First-principles data

formula, case, functional, remark, Morse-corrected vibrational frequency [cm^-1]
β-Si3N4(0001) with 6.0 NH2 and 6.0 NH per nm², "band of the symmetric N-H stretch of hydrogen-bonded NH2 bonded to Si (one mode per cell) at the reacting site before the step N-MoF5* + NH3 → N-MoF4(NH2)* + HF (earlier: MoF6 binds at N-H and loses F as HF; one surface proton had also moved), 1.5 nm² cell", r2SCAN+rVV10, such values missed their lab check in r2SCAN+rVV10; rough for a hydrogen-bonded group, 3328
AlN(10-10) with NH2 and H coadsorbed one per site on all first-layer Al and N atoms respectively, "band of the free N-H stretch of hydrogen-bonded NH2 bonded to Al (one mode per cell) at the reacting site after the step N-H* + HfCl4 → N-HfCl3* + HCl, A_cell = 0.9 nm²", r2SCAN+rVV10, noisy force constants; the product may have lower forms; rough for a hydrogen-bonded group, 3413
"α-Al2O3(0001) (hydroxylated, bridging OH: 15.3 nm⁻²)", "band of the O-H stretch of hydrogen-bonded OH bonded to two Al (2 modes per cell) at the reacting site before the step O-H* + MoOCl4 → O-MoOCl3* + HCl, A_cell = 1.4 nm²", r2SCAN+rVV10, such values missed their lab check in r2SCAN+rVV10; rough for a hydrogen-bonded group, 3374
α-cristobalite SiO2(101) with 4.9 single silanols per nm², "band of the O-H stretch of hydrogen-bonded OH bonded to Hf and Si (one mode per cell) at the reacting site after the step O-H* + HfBr4 → O-HfBr3* + HBr, 1.6 nm² cell", r2SCAN+rVV10, such values missed their lab check in r2SCAN+rVV10; the product may have lower forms; rough for a hydrogen-bonded group, 3297